First-principles data

gaseous GeMe3(O2CH)⁺, doublet, cation of: (formato)trimethylgermane by ωB97X-D3(BJ) → highest Hirshfeld spin population on one methyl ligand 0.75, Hirshfeld spin population on the formato ligand 0.03
beta-Ga2O3 [C2/m], As_O, ground-state configuration in each charge state by DD-r²SCAN (remark: not checked against measurements) → defect relaxation volume in charge state -1 at EF = E_VBM 18.2 Å3, relaxation volume (charge state -1, electron reservoir at the CBM) 11.1 Å3, strain derivative of the defect formation energy, dE_f/dε, for biaxial tension in the (001) plane, q = -1, EF at the VBM -187 meV/%, strain coefficient of the formation energy for uniaxial stress along [100], tension positive, charge state q = -1, EF = VBM -14 meV/%
missing O atom near the interface of amorphous HfO2 with amorphous In2O3, 1.0 Å into the amorphous HfO2 from interface 1, total charge 0, reaction: the O vacancy + H2 → 2 H on its cations by r²SCAN (remark: one path at one site in one model; an end point may not be fully relaxed; may include a change elsewhere in the stack; more than one step, with one saddle converged; not checked against measurements) → Ea,fwd 0.18 eV
adsorbed AlCl3 on a bare α-Al2O3 (0001) surface, molecularly adsorbed at 0.73 per nm² by r²SCAN+rVV10 → Q_Bader(adsorbate), net 0.03 e, vacuum-level change caused by the adsorbate 0.38 eV
an adlayer of OH on Al-terminated Al3Ti(110), 1.4 nm² cell by optB88-vdW//rev-vdW-DF2 (remark: not checked against measurements; the surface itself rearranges; lies above a mixture of thinner and denser layers in rev-vdW-DF2) → E_f per adsorbate at 6.4 nm⁻² (average, referenced to H2O(g) and H2(g)) -1.46 eV, E_f per adsorbate at 8.6 nm⁻² (average, referenced to H2O(g) and H2(g)) -1.49 eV
TiO2 (anatase, 8 f.u.) with Ti partially replaced by 1 Pb and 2 Ta, lowest-energy configuration found, relaxed to zero stress, space group P2, parent anatase axes with a ≤ b, single domain at 0 K and constant strain by GGA-PBEsol (remark: the same calculation in r2SCAN+rVV10 missed its lab check; functionals disagree on how polar it is) → static relative permittivity εr (lowest principal value) 23.4, intermediate principal static relative permittivity 39.0, highest principal value of the static permittivity tensor 49.7
freestanding (110)-oriented film of rocksalt ZnO (Fm-3m, 7 cation layers thick), clean surface by r²SCAN+rVV10 (remark: not checked against measurements; it may have no barrier to the lower form; only metastable; the k-mesh can miss a band edge) → average ionization potential of the two surfaces 5.18 eV, average electron affinity (EA) of the top and bottom surfaces 4.84 eV, calculated electronic band gap (counting any surface states) 0.34 eV
the aqueous equilibrium [MoOF3(OH)(H2O)] ⇌ [MoO2F3(H2O)]⁻ + H⁺ by r²SCAN-D4/SMD//B3LYP-D4 with 12 explicit outer waters (remark: the same calculation in ωB97M-V/SMD missed its lab check; the method's mean absolute error on like measurements is 2.6 log units; a species often fell apart among outer waters) → pKa value at 25 °C -8.7